DFT results

Ge on Si's site near the interface of pseudomorphic Si0.5Ge0.5 on Si(001), 2.0 Å deep on the Si side of interface 1, 4 Si bonds at the site; HSE06 (remark: one site in one model; shallow levels aren't counted); stable charge state across the Si0.5Ge0.5 band gap: 0.00 e